## Hf3ZrFe4 [P4/mmm]
LAK results
density of states within about 0.2 eV of the Fermi level: 0.140 states/eV per atom

## AgBiS [P1]
DFT (r2SCAN) results
volume: 26.5 Å³ per atom

## In3BAl2Sb6 [Pmm2]
PET-MAD-S 1.6 (machine-learned potential) results
remark: without LO-TO splitting
highest zone-center phonon: 503 cm⁻¹

## IrCu5 [R32]
MGGAC results
density of states within about 0.2 eV of the Fermi level: 0.418 states/eV per atom

## HfMo2 [Fd-3m]
PBEsol+DMFT results
largest lasting moment of a d shell in the paramagnet: 0.000 μB
largest instantaneous moment of a d shell: 1.759 μB
mass enhancement of the quasiparticles: 1.067

## Ag2SrCaMg2Si2N6 [C2]
DFT (PBEsol) results
volume: 12.7 Å³ per atom

## A15 V3Au, +2% [110] uniaxial strain, lateral dimensions fixed
hybrid DFT (HSE06) results
calculated band gap: 0.00 eV
measured: unstrained V3Au (A15, Pm-3n): band gap = 0 eV (a metal, no gap)

## Ir2CoNiAl4 [P4mm]
DFT (PBEsol) results
bulk modulus: 212 GPa

## SnSTe [P2/m]
rVV10 results
bulk modulus: 32 GPa

## BaSr2S3 [C2/c]
DFT (r2SCAN) results
hole mass (harmonic mean over directions): 0.590 m_e
energy relative to the Immm order: -0.430 meV/atom

## Sr2RuS4 [I4/mmm]
DFT (LDA) results
density of states within about 0.2 eV of the Fermi level: 0.704 states/eV per atom

## Cu2ZnGeS2Te2 [C2], +2.4% (001) biaxial strain, out-of-plane dimension fixed
PBEsol+D3(BJ) results
energy relative to the unstrained cell: 13.05 meV/atom
mean in-plane stress, positive in tension: 3.693 GPa